Computed values

r²SCAN with a full core hole run on amorphous InGaZnO₄ (a-InGaZnO₄), O atom (neighbours Zn at 1.97 Å (which has 4 O), Zn at 2.03 Å (4 O), In at 2.11 Å (6 O), In at 2.19 Å (6 O)), defect-free, melt-quenched sample 1, broadened by 1 eV, energy scale aligned to the experimental peak of ZnO (remark: not checked against measurements; a learned potential made the glass) finished: absolute height of the 1st of 3 peaks in the oxygen K-edge absorption spectrum = 1.09 Mb, O K-edge XAS peak cross-section (peak 2 of 3) = 0.84 Mb, photoabsorption cross-section σ at the 3rd of 3 O K-edge peaks = 0.58 Mb
transition-state theory on optB88-vdW//r²SCAN+rVV10 run on amorphous Si₃N₄ surface with 4.3 NH₂ nm⁻² and 4.3 NH nm⁻², reaction [C2H3O2]* + MoO2Cl2 → Cl* + [C2H3O2]MoO2Cl at a full inhibitor layer of acetic acid (bound by AcOH + NH2* → C2H3O2* + NH3; 4.3 per nm²), A = 1.16 nm², P = 10 Pa (remark: not checked against measurements; from a constrained structure, not a true saddle; its edge-sharing tetrahedra may be unusually reactive; one patch of a glass that a learned potential made; the slab has a lower form; with estimated vibrations) finished: log10 of the net rate per site in s⁻¹ at 250 °C, ignoring competing reactions = -9.0, log10 of the net rate per site in s⁻¹ at 400 °C, ignoring competing reactions = -7.0, log10 of the net rate per site in s⁻¹ at 550 °C, ignoring competing reactions = -5.7
r²SCAN + spin-orbit coupling + Boltzmann transport run on cubic nickel zinc antimonide NiZnSb (space group F4̄3m) (remark: the same calculation in r2SCAN missed its lab check) finished: electron mean free path at 295 K, ρλ/ρph = 12.5 nm, λe (current-weighted, T = 295 K) = 13.2 nm
a collision-limit estimate on CCSD(T)//PBE0-D3(BJ) run on gas-phase reaction GaCl2(NMe2) → GaCl(NMe2) + Cl (remark: not checked against measurements) finished: upper-limit estimate of log10(k∞ / s⁻¹) at T = 200 °C = -29.4, upper-limit estimate of log10(k∞ / s⁻¹) at T = 300 °C = -21.3, upper-limit estimate of log10(k∞ / s⁻¹) at T = 400 °C = -15.6
HSE06 hybrid DFT run on diamond cubic Si (space group Fd3̄m), C_Si–Nᵢ, charge state 0, total spin 1/2, approximate point group C1 finished: total spin population on the C atoms = 0.03 electrons, total spin population on the N atoms = 0.02 electrons, total spin population on the Si atoms = 0.94 electrons
r2SCAN meta-GGA run on asymmetric 40.5° grain boundary (5 -14 3)/(-5 -13 6) (Σ23) in fcc Ir (remark: not checked against measurements) finished: γGB = 1.99 J m-2
HISS run on interstitial H in amorphous In-Ga-Zn oxide (In:Ga:Zn = 1:2:1), mean over samples, Fermi level at the conduction band minimum, against ½H2 (remark: a learned potential made the glass; not checked against measurements) finished: E_form (q = +1, most stable site) = -0.54 eV, formation energy at the energetically preferred site for net charge -1, taking only the hydride form for the -1 state = 0.02 eV
harmonic transition-state theory on r²SCAN+rVV10//rev-vdW-DF2 run on formation of C* and O* from CO* on Mo(110) already covered by 7.1 CO per nm², surface cell area 1.12 nm² (remark: the same calculation in rev-vdW-DF2 missed its lab check on clean surfaces' barriers; the barrier may be too high, as the path starts above the reactants' lowest state; any barrier to entering the layer is left out) finished: log10 of the reactive sticking probability at 300 °C, assuming no blocking by the layer = 0.0
LAK on r²SCAN geometries run on In-Ga-O in the amorphous phase (In:Ga at. ratio 3:1), In atom (bonded to 5 O and 1 H; to 6 O without the defect; 2.03 Å from the defect) at an O vacancy holding two H (charge 0; as two H on metals; the missing O was bonded to 3 In; nearest metals In at 1.9 Å, In at 2.1 Å, In at 2.1 Å, In at 3.7 Å and In at 3.7 Å) (remark: such values missed their lab check, which had only other elements; a learned potential made the glass) finished: QCC C_Q for In-115 = -132 MHz
scalar-relativistic r²SCAN run on free pair of neutral manganese and zirconium atoms, lowest state found, E(AB) − E(A) − E(B) (remark: not checked against measurements; r2SCAN's free Zr atom has a configuration that isn't the lowest in CCSD(T)) finished: interaction energy at a separation of 0.9 Å = 166.5 eV, interaction energy at a separation of 1 Å = 96.39 eV, interaction energy at a separation of 1.1 Å = 55.91 eV, interaction energy at a separation of 1.2 Å = 31.68 eV, interaction energy at a separation of 1.3 Å = 17.00 eV, interaction energy at a separation of 1.4 Å = 8.313 eV
rev-vdW-DF2//r²SCAN+rVV10 run on ClF3 adsorbed on bare monoclinic HfO2(-111), coverage 0.76 per nm², reacted: split into FCl (on O) and 2 × F (on Hf), 2 Cl-F bonds opened (remark: not checked against measurements; other products may be lower) finished: energy change on reactive adsorption of the gas-phase molecule (negative if exothermic) = -3.38 eV
DFT (PBEsol) run on B2 RuAl (space group Pm-3m), Y on Al's site (remark: not checked against measurements) finished: formation energy relative to the unstrained crystal at -1.5% hydrostatic volume strain = 238 meV, formation energy relative to the unstrained crystal at +1.5% hydrostatic volume strain = -232 meV, change in defect formation energy at -2% biaxial strain in the (001) plane = 347 meV, change in defect formation energy at +2% biaxial strain in the (001) plane = -309 meV, ΔEf at -1% strain under uniaxial stress along [100] = 57 meV, ΔEf at +1% strain under uniaxial stress along [100] = -54 meV